According to transition-state theory on r2SCAN+rVV10, the reaction Ru(EtCp)(NC4H4) → Ru(EtCp)* + NC4H4* (Ru(EtCp)(NC4H4) = (ethylcyclopentadienyl)(pyrrolyl)ruthenium) on bare Cu(111) (0.88 nm² cell, gas at 10 Pa) (remark: this method missed its lab check on sticking probabilities; a lower, reacted state exists; crowded by its periodic images; the product can fall back, so it assumes a further step that takes 1 s) has a log₁₀ of the net reaction rate per surface site (s⁻¹) at 150 °C, side reactions ignored of -3.4, a log₁₀ of the net reaction rate per surface site (s⁻¹) at 250 °C, side reactions ignored of -2.6, a log₁₀ of the net reaction rate per surface site (s⁻¹) at 350 °C, side reactions ignored of -3.6 and a log₁₀ of the net reaction rate per surface site (s⁻¹) at 450 °C, side reactions ignored of -4.8.
According to transition-state theory on r2SCAN+rVV10, the reaction Ru(EtCp)(dmpd) → C14H19Ru* + H* (by C-H scission; Ru(EtCp)(dmpd) = (2,4-dimethylpentadienyl)(ethylcyclopentadienyl)ruthenium) at a full inhibitor layer of pyridine (bound by pyridine → pyridine*; 2.5 per nm²), less one molecule per cell, on clean (0001) surface of ruthenium (10 Pa gas pressure, 1.57 nm² cell) (remark: not checked against measurements; an unconfirmed saddle; assumes that the H is carried off; with estimated vibrations) has a log₁₀ of the net reaction rate per surface site (s⁻¹) at 150 °C, side reactions ignored of 4.2, a log₁₀ of the net reaction rate per surface site (s⁻¹) at 250 °C, side reactions ignored of 4.1 and a log₁₀ of the net reaction rate per surface site (s⁻¹) at 350 °C, side reactions ignored of 4.1.
At the transition-state theory on optB88-vdW//r2SCAN+rVV10 level, the reaction SiMe2(tBu)(NMe2) → C8H20NSi* + H* (by C-H scission, with the H going to the surface's N; SiMe2(tBu)(NMe2) = (tert-butyl)(dimethylamino)dimethylsilane) on bare TiN(100) (1.16 nm² cell, gas at 10 Pa) (remark: r2SCAN+rVV10 missed its lab check on sticking probabilities; the product can fall back, so it assumes a further step that takes 1 s; with estimated vibrations) shows a log₁₀ of the net reaction rate per surface site (s⁻¹) at 150 °C, side reactions ignored of -14.1, a log₁₀ of the net reaction rate per surface site (s⁻¹) at 250 °C, side reactions ignored of -14.3, a log₁₀ of the net reaction rate per surface site (s⁻¹) at 350 °C, side reactions ignored of -14.4 and a log₁₀ of the net reaction rate per surface site (s⁻¹) at 450 °C, side reactions ignored of -14.4.
According to transition-state theory on optB88-vdW//r2SCAN+rVV10, the reaction [C4H9O3P]H* + Hf(NEtMe)4 → [C4H9O3P]Hf(NEtMe)3* + HNEtMe (Hf(NEtMe)4 = tetrakis(ethylmethylamido)hafnium) at a full inhibitor layer of butylphosphonic acid (bound by BuPO3H2 + OH* → PC4H10O3* + H2O; 3.4 per nm²) on amorphous SiO2 with 4.1 OH per nm² (1.45 nm² cell, gas at 10 Pa) (remark: not checked against measurements; a chelated product may be lower; from a constrained structure, not a true saddle; one patch of a glass that a learned potential made; the slab has a lower form; the top may be a constrained point on the way into the layer; with estimated vibrations) has a log₁₀ of the net reaction rate per surface site (s⁻¹) at 150 °C, side reactions ignored of -1.6, a log₁₀ of the net reaction rate per surface site (s⁻¹) at 250 °C, side reactions ignored of -2.7 and a log₁₀ of the net reaction rate per surface site (s⁻¹) at 350 °C, side reactions ignored of -3.5.
At the transition-state theory on rev-vdW-DF2//r2SCAN+rVV10 level, the reaction Mo(CO)6 → Mo(CO)5* + CO on fully H-covered 4H-SiC(0001) with one adatom on each top Si site (10 Pa gas pressure, 0.98 nm² cell) (remark: this method missed its lab check on sticking probabilities; on the hexagonally stacked one of this polytype's two terraces; the saddle may be that of another motion) shows a log₁₀ of the net reaction rate per surface site (s⁻¹) at 150 °C, side reactions ignored of -15.1, a log₁₀ of the net reaction rate per surface site (s⁻¹) at 250 °C, side reactions ignored of -12.0, a log₁₀ of the net reaction rate per surface site (s⁻¹) at 350 °C, side reactions ignored of -9.8 and a log₁₀ of the net reaction rate per surface site (s⁻¹) at 450 °C, side reactions ignored of -8.2.
According to transition-state theory on HSE06-D3(BJ)//r2SCAN+rVV10, the reaction [C4H9O3P]H* + MoCl5 → [C4H9O3P]MoCl4* + HCl at a full inhibitor layer of butylphosphonic acid (bound by BuPO3H2 + OH* → PC4H10O3* + H2O; 5.4 per nm²) on amorphous Al2O3 with 7.2 OH per nm² (1.11 nm² cell, gas at 10 Pa) (remark: not checked against measurements; a chelated product may be lower; from a constrained structure, not a true saddle; one patch of a glass that a learned potential made; the reference layer relaxed to a lower form; the slab has a lower form; the true top may be higher; with estimated vibrations) has a log₁₀ of the net reaction rate per surface site (s⁻¹) at 250 °C, side reactions ignored of -14.7, a log₁₀ of the net reaction rate per surface site (s⁻¹) at 400 °C, side reactions ignored of -12.0 and a log₁₀ of the net reaction rate per surface site (s⁻¹) at 550 °C, side reactions ignored of -10.2.
At the transition-state theory on rev-vdW-DF2//r2SCAN+rVV10 level, the reaction SiMe3(NEt2) → SiMe3* + NEt2* (SiMe3(NEt2) = (diethylamino)trimethylsilane) on clean (110) surface of tungsten (10 Pa gas pressure, 1.13 nm² cell) (remark: this method missed its lab check on sticking probabilities; with estimated vibrations) shows a log₁₀ of the net reaction rate per surface site (s⁻¹) at 150 °C, side reactions ignored of -1.3, a log₁₀ of the net reaction rate per surface site (s⁻¹) at 250 °C, side reactions ignored of -1.9, a log₁₀ of the net reaction rate per surface site (s⁻¹) at 350 °C, side reactions ignored of -2.3 and a log₁₀ of the net reaction rate per surface site (s⁻¹) at 450 °C, side reactions ignored of -2.5.
At the transition-state theory on r2SCAN+rVV10 level, the reaction Ru(cymene)(chd) → C16H21Ru* + H* (by C-H scission; Ru(cymene)(chd) = (1,3-cyclohexadiene)(p-cymene)ruthenium) on Cu2O(100) with 5.6 bridging OH/nm² (model of native copper oxide) (10 Pa gas pressure, 1.43 nm² cell) (remark: this method missed its lab check on sticking probabilities; a by-product's leaving isn't counted; a lower path may exist; crowded by its periodic images; the product can fall back, so it assumes a further step that takes 1 s; with estimated vibrations) shows a log₁₀ of the net reaction rate per surface site (s⁻¹) at 150 °C, side reactions ignored of -19.0, a log₁₀ of the net reaction rate per surface site (s⁻¹) at 250 °C, side reactions ignored of -18.2, a log₁₀ of the net reaction rate per surface site (s⁻¹) at 350 °C, side reactions ignored of -17.9 and a log₁₀ of the net reaction rate per surface site (s⁻¹) at 450 °C, side reactions ignored of -17.7.
At the transition-state theory on rev-vdW-DF2//r2SCAN+rVV10 level, the reaction MoCp2H2 → MoH(C5H5)2* + H* (MoCp2H2 = bis(cyclopentadienyl)dihydridomolybdenum) on bare C54-phase TiSi2(001) (10 Pa gas pressure, 1.57 nm² cell) (remark: this method missed its lab check on sticking probabilities; a higher saddle may lie on the way; a structure isn't fully relaxed; assumes that the H is carried off; the adsorbed molecule has a nearly broken bond; the slab has a lower form) shows a log₁₀ of the net reaction rate per surface site (s⁻¹) at 150 °C, side reactions ignored of 4.2, a log₁₀ of the net reaction rate per surface site (s⁻¹) at 250 °C, side reactions ignored of 4.2, a log₁₀ of the net reaction rate per surface site (s⁻¹) at 350 °C, side reactions ignored of 4.1 and a log₁₀ of the net reaction rate per surface site (s⁻¹) at 450 °C, side reactions ignored of 4.1.
At the transition-state theory on HSE06-D3(BJ)//r2SCAN+rVV10 level, the reaction C6H6N* + H2O → aniline + OH* at a full inhibitor layer of aniline (bound by aniline + OH* → C6H6N* + H2O; 3.6 per nm²) on OH-covered wurtzite CoO(0001) (5.7 bridging OH/nm²) as a model for the native oxide on Co (10 Pa gas pressure, 1.40 nm² cell) (remark: r2SCAN+rVV10 missed its lab check on layers' densities and losses; includes a rearrangement of the surface) shows a log₁₀ of the net reaction rate per surface site (s⁻¹) at 150 °C, side reactions ignored of 1.5, a log₁₀ of the net reaction rate per surface site (s⁻¹) at 250 °C, side reactions ignored of 2.4, a log₁₀ of the net reaction rate per surface site (s⁻¹) at 350 °C, side reactions ignored of 3.0 and a log₁₀ of the net reaction rate per surface site (s⁻¹) at 450 °C, side reactions ignored of 3.3.
At the transition-state theory on optB88-vdW//r2SCAN+rVV10 level, the reaction N-H* + Hf(NMe2)4 → N-Hf(NMe2)3* + HNMe2 (Hf(NMe2)4 = tetrakis(dimethylamido)hafnium) on amorphous Si3N4 with 4.3 NH2 and 4.3 NH per nm² (1.16 nm² cell, gas at 10 Pa) (remark: r2SCAN+rVV10 missed its lab check on sticking probabilities; crowded by its periodic images; includes a surface proton's move; its edge-sharing tetrahedra may be unusually reactive; one patch of a glass that a learned potential made; the adsorbed molecule has a nearly broken bond; the slab has a lower form) shows a log₁₀ of the net reaction rate per surface site (s⁻¹) at 150 °C, side reactions ignored of 3.8, a log₁₀ of the net reaction rate per surface site (s⁻¹) at 250 °C, side reactions ignored of 2.1, a log₁₀ of the net reaction rate per surface site (s⁻¹) at 350 °C, side reactions ignored of 0.8 and a log₁₀ of the net reaction rate per surface site (s⁻¹) at 450 °C, side reactions ignored of -0.2.
According to transition-state theory on HSE06-D3(BJ)//r2SCAN+rVV10, the reaction Ru(EtCp)(NC4H4) → Ru(NC4H4)* + EtCp* (Ru(EtCp)(NC4H4) = (ethylcyclopentadienyl)(pyrrolyl)ruthenium) on hydroxylated (-111) surface of monoclinic ZrO2, with 4.5 bridging OH groups per nm² (10 Pa gas pressure, 1.33 nm² cell) (remark: r2SCAN+rVV10 missed its lab check on sticking probabilities; the product can fall back, so it assumes a further step that takes 1 s; with estimated vibrations) has a log₁₀ of the net reaction rate per surface site (s⁻¹) at 150 °C, side reactions ignored of -30.8, a log₁₀ of the net reaction rate per surface site (s⁻¹) at 250 °C, side reactions ignored of -24.8, a log₁₀ of the net reaction rate per surface site (s⁻¹) at 350 °C, side reactions ignored of -21.2 and a log₁₀ of the net reaction rate per surface site (s⁻¹) at 450 °C, side reactions ignored of -20.1.
At the transition-state theory on rev-vdW-DF2//r2SCAN+rVV10 level, the reaction MoO2Cl2 → MoO2Cl* + Cl* at a full inhibitor layer of hexamethyldisilazane (bound by SiMe3(NHSiMe3) → SiC3H10N* + SiC3H9*; 1.3 per nm²), less one molecule per cell, on bare Mo(110) (1.54 nm² cell, gas at 10 Pa) (remark: not checked against measurements; an upper limit; with estimated vibrations) shows a log₁₀ of the net reaction rate per surface site (s⁻¹) at 250 °C, side reactions ignored of 4.2, a log₁₀ of the net reaction rate per surface site (s⁻¹) at 400 °C, side reactions ignored of 4.2 and a log₁₀ of the net reaction rate per surface site (s⁻¹) at 550 °C, side reactions ignored of 4.1.
At the transition-state theory on rev-vdW-DF2//r2SCAN+rVV10 level, the reaction NH2* + aniline → NHPh* + NH3 on AlN(0001) with 75% of the surface Al atoms bearing NH2 and 25% bearing NH3 (10 Pa gas pressure, 1.00 nm² cell) (remark: this method missed its lab check on sticking probabilities; a higher saddle may lie on the way; other bonds change too; the polar slab has an unscreened field; the saddle may be that of another motion) shows a log₁₀ of the net reaction rate per surface site (s⁻¹) at 150 °C, side reactions ignored of -15.6, a log₁₀ of the net reaction rate per surface site (s⁻¹) at 250 °C, side reactions ignored of -12.7, a log₁₀ of the net reaction rate per surface site (s⁻¹) at 350 °C, side reactions ignored of -10.7 and a log₁₀ of the net reaction rate per surface site (s⁻¹) at 450 °C, side reactions ignored of -9.3.
At the transition-state theory on rev-vdW-DF2//r2SCAN+rVV10 level, the reaction O-H* + BuCCH → O-(BuCCH·H)* (BuCCH = 1-hexyne) on amorphous HfO2 with 6.7 OH per nm² (1.19 nm² cell, gas at 10 Pa) (remark: this method missed its lab check on sticking probabilities; a lower path may exist; one patch of a glass that a learned potential made) shows a log₁₀ of the net reaction rate per surface site (s⁻¹) at 150 °C, side reactions ignored of -11.2, a log₁₀ of the net reaction rate per surface site (s⁻¹) at 250 °C, side reactions ignored of -9.4, a log₁₀ of the net reaction rate per surface site (s⁻¹) at 350 °C, side reactions ignored of -8.3 and a log₁₀ of the net reaction rate per surface site (s⁻¹) at 450 °C, side reactions ignored of -7.4.
According to transition-state theory on rev-vdW-DF2//r2SCAN+rVV10, the reaction HfI4 → HfI3* + I* on OH-terminated a-WO3 (4.1 OH/nm²) as a model for tungsten native oxide (10 Pa gas pressure, 1.46 nm² cell) (remark: this method missed its lab check on sticking probabilities; from a constrained structure, not a true saddle; one patch of a glass that a learned potential made; the product can fall back, so it assumes a further step that takes 1 s; with estimated vibrations) has a log₁₀ of the net reaction rate per surface site (s⁻¹) at 150 °C, side reactions ignored of -2.1, a log₁₀ of the net reaction rate per surface site (s⁻¹) at 250 °C, side reactions ignored of -4.5, a log₁₀ of the net reaction rate per surface site (s⁻¹) at 350 °C, side reactions ignored of -6.1 and a log₁₀ of the net reaction rate per surface site (s⁻¹) at 450 °C, side reactions ignored of -7.3.
According to transition-state theory on HSE06-D3(BJ)//r2SCAN+rVV10, the reaction O-[C3H9Si]* + Hf(NMe2)4 → O-Hf(NMe2)3* + [C3H9Si]NMe2 (Hf(NMe2)4 = tetrakis(dimethylamido)hafnium) at a full inhibitor layer of (dimethylamino)trimethylsilane (bound by SiMe3(NMe2) + H* → SiC3H9* + C2H7N; 3.4 per nm²), less one molecule per cell, on a-TiO2 (4.1 OH/nm²) (10 Pa gas pressure, 1.46 nm² cell) (remark: not checked against measurements; an unconfirmed saddle; one patch of a glass that a learned potential made; with estimated vibrations) has a log₁₀ of the net reaction rate per surface site (s⁻¹) at 150 °C, side reactions ignored of -20.7, a log₁₀ of the net reaction rate per surface site (s⁻¹) at 250 °C, side reactions ignored of -18.0 and a log₁₀ of the net reaction rate per surface site (s⁻¹) at 350 °C, side reactions ignored of -16.0.
According to transition-state theory on ωB97M-V//r2SCAN+rVV10, the reaction N-H* + GeH4 → N-GeH3* + H2 on amorphous Si2N2O surface terminated with 1.7 NH2, 3.4 OH and 3.4 NH groups per nm² (10 Pa gas pressure, 1.18 nm² cell) (remark: r2SCAN+rVV10 missed its lab check on sticking probabilities; its edge-sharing tetrahedra may be unusually reactive; one patch of a glass that a learned potential made; the slab has a lower form; with estimated vibrations) has a log₁₀ of the net reaction rate per surface site (s⁻¹) at 150 °C, side reactions ignored of -19.0, a log₁₀ of the net reaction rate per surface site (s⁻¹) at 250 °C, side reactions ignored of -15.2, a log₁₀ of the net reaction rate per surface site (s⁻¹) at 350 °C, side reactions ignored of -12.7 and a log₁₀ of the net reaction rate per surface site (s⁻¹) at 450 °C, side reactions ignored of -10.8.
According to transition-state theory on optB88-vdW//r2SCAN+rVV10, the reaction PH2(tBu) → PH(tBu)* + H* (PH2(tBu) = (tert-butyl)phosphine) on bare Si(100) in the p(2×2) buckled-dimer reconstruction (10 Pa gas pressure, 1.18 nm² cell) (remark: r2SCAN+rVV10 missed its lab check on sticking probabilities; a by-product's leaving isn't counted; a lower path may exist; the product can fall back, so it assumes a further step that takes 1 s) has a log₁₀ of the net reaction rate per surface site (s⁻¹) at 150 °C, side reactions ignored of 4.4, a log₁₀ of the net reaction rate per surface site (s⁻¹) at 250 °C, side reactions ignored of 4.1, a log₁₀ of the net reaction rate per surface site (s⁻¹) at 350 °C, side reactions ignored of 3.2 and a log₁₀ of the net reaction rate per surface site (s⁻¹) at 450 °C, side reactions ignored of 1.1.
According to transition-state theory on rev-vdW-DF2//r2SCAN+rVV10, the reaction Ru(tmm)(CO)3 → C7H5O3Ru* + H* (by C-H scission; Ru(tmm)(CO)3 = tricarbonyl(trimethylenemethane)ruthenium) at a full inhibitor layer of aniline (bound by aniline → C6H6N* + ½ H2; 2.0 per nm²) on clean (0001) surface of cobalt (10 Pa gas pressure, 1.47 nm² cell) (remark: not checked against measurements; from a constrained structure, not a true saddle; the inhibitors move aside, over an unknown barrier; the top may be a constrained point on the way into the layer; with estimated vibrations) has a log₁₀ of the net reaction rate per surface site (s⁻¹) at 150 °C, side reactions ignored of -5.1, a log₁₀ of the net reaction rate per surface site (s⁻¹) at 250 °C, side reactions ignored of -4.4 and a log₁₀ of the net reaction rate per surface site (s⁻¹) at 350 °C, side reactions ignored of -3.9.
At the transition-state theory on rev-vdW-DF2//r2SCAN+rVV10 level, the reaction O-H* + MoF6 → O-MoF5* + HF on amorphous RuO2 film on Ru(0001) bearing 3.8 OH/nm² (model of the native oxide on Ru) (10 Pa gas pressure, 1.57 nm² cell) (remark: this method missed its lab check on sticking probabilities; a higher saddle may lie on the way; a structure isn't fully relaxed; its electronic state is in doubt; one patch of a glass that a learned potential made; the reference surface relaxed to a lower form) shows a log₁₀ of the net reaction rate per surface site (s⁻¹) at 150 °C, side reactions ignored of 4.2, a log₁₀ of the net reaction rate per surface site (s⁻¹) at 250 °C, side reactions ignored of 4.2, a log₁₀ of the net reaction rate per surface site (s⁻¹) at 350 °C, side reactions ignored of 4.2 and a log₁₀ of the net reaction rate per surface site (s⁻¹) at 450 °C, side reactions ignored of 4.1.
At the transition-state theory on rev-vdW-DF2//r2SCAN+rVV10 level, the reaction [C4H9S]* + HfCl4 → Cl* + [C4H9S]HfCl3 at a full inhibitor layer of butanethiol (bound by BuSH + OH* → C4H9S* + H2O; 5.2 per nm²), less one molecule per cell, on amorphous InGaZnO4 with 6.9 OH per nm² (1.16 nm² cell, gas at 10 Pa) (remark: not checked against measurements; from a constrained structure, not a true saddle; in the adsorbed product the ligand only bridges to the surface; one patch of a glass that a learned potential made; the products lie above the transition state; the slab has a lower form; the top may be a constrained point on the way into the layer; with estimated vibrations) shows a log₁₀ of the net reaction rate per surface site (s⁻¹) at 150 °C, side reactions ignored of -1.2, a log₁₀ of the net reaction rate per surface site (s⁻¹) at 250 °C, side reactions ignored of -1.3 and a log₁₀ of the net reaction rate per surface site (s⁻¹) at 350 °C, side reactions ignored of -1.4.